Calculations on the point defect Pt(Au) in Pd3Au2In3 in P6_3/mcm, no. 193 (1 in every 8 substituted) with r2SCAN yield a D(E) averaged from about 0.4 eV below to about 0.4 eV above E_F of 0.411 states/eV per atom. With r2SCAN, we obtain for CuInSn in R-3m, no. 166 an enthalpy of formation of 0.0 eV atom⁻¹. With SCAN+rVV10, we obtain for the neutral point defect In(Sc) in Sc3Ag3InSe8 in R-3m, no. 166 (relative to the pure elements, supercell of 30 atoms) (remark: doubtful: it includes the strain energy of another functional's geometry) a formation energy E_f of 3.2 eV. Calculations on the neutral point defect V(W) (next to 4 S and 2 Se) in TaW3S4Se4 in Imm2, no. 44 (24-atom supercell) with r2SCAN yield a D(E) averaged from about 0.4 eV below to about 0.4 eV above E_F of 0.208 states/eV per atom.